| Compound | Functional | Shortest bond from adsorbate Ti to surface Si [Å] | Shortest bond from adsorbate Ti to surface Ti [Å] | Shortest bond from adsorbate Cl to surface Ti [Å] | Ti-Cl bond length within the adsorbate [Å] |
|---|---|---|---|---|---|
| TiCl adsorbed on Si/Ti-terminated C54-TiSi2(131) (axes a < b < c) | rev-vdW-DF2 | 2.31 | 2.91 | 2.46 | 2.42 |